Simulation summary

gaseous ZrF4(C2H4) (name: (ethylene)tetrafluorozirconium) was studied in binary-encounter-Bethe (BEB) theory on G0W0 levels//ωB97X-D3(BJ) (remark: not checked against measurements), where its maximum total EI cross section equals 13.4 Å² and its electron energy at the ionization cross section maximum equals 100 eV.
Within r²SCAN, an O atom (bonded to 2 In and 1 Zn; 3.14 Å from the defect) at interstitial H (charge -1; as a hydroxyl; nearest metals Zn at 2.6 Å, Zn at 2.6 Å, In at 2.7 Å, In at 2.7 Å and Zn at 3.0 Å) in amorphous In-Zn oxide (In:Zn = 1:1) (remark: not checked against measurements; a learned potential made the glass; it may ionize in a larger cell; metals trap two of the electrons, and in HSE06 such forms are almost never as stable as charge +1; includes a lasting rearrangement of the glass; without the cell's charged background, about 0.2 eV higher per unit of positive charge; with the core hole its sign may differ) is found to have an initial-state O 1s binding energy relative to the average for oxygen in the defect-free film of 0.10 eV and a defect-induced initial-state shift in the O 1s binding energy of the same atom of -0.04 eV.
Within r²SCAN+rVV10 on rev-vdW-DF2 geometries, an ordered monolayer of the carboxylic acid C7H5F9O2 (R-COOH → RCOO* + ½ H2, R = 1H,1H,2H,2H-perfluorohexyl) on clean Al(111) (2.9 molecules per nm², 1 per cell) (remark: not checked against measurements) is found to have a surface work function prior to functionalisation of 4.14 eV.
α-quartz SiO2(0001) with 9.7 F per nm², after replacing 1.4 O per nm² by 2 F each (1.44 nm² cell) was studied in rev-vdW-DF2//r²SCAN+rVV10, where its shift of the vacuum level from the unmodified surface, relative to the potential deep in the slab equals 0.01 eV.